{"compound": "AlBO3", "space_group": "#15", "method": "derived from r2SCAN and from AFQMC on cohesion (with the RPA's size correction)", "AFQMC cohesive energy density [eV/Å³]": 0.814}
{"compound": "WBeN2", "space_group": "#186", "method": "derived from r2SCAN and from AFQMC on cohesion (with the RPA's size correction)", "AFQMC cohesive energy density [eV/Å³]": 0.724}
{"compound": "AlB4O6N", "space_group": "F-43m", "method": "derived from r2SCAN and from AFQMC on cohesion (with the RPA's size correction)", "AFQMC cohesive energy density [eV/Å³]": 0.895}